{"formula": "LaSc2Cu", "sg": "P4mm", "case": "same cell size and shape as LaY2Cu", "xc": "r²SCAN+SOC", "density of electronic states g(E) within roughly 0.2 eV on either side of the Fermi level [states/eV per atom]": 1.708, "average electron speed at the Fermi level [10⁵ m/s]": 1.683}
{"formula": "V3Zn", "sg": "Cmmm", "xc": "SCAN", "density of electronic states g(E) within roughly 0.2 eV on either side of the Fermi level [states/eV per atom]": 0.930, "average electron speed at the Fermi level [10⁵ m/s]": 3.309}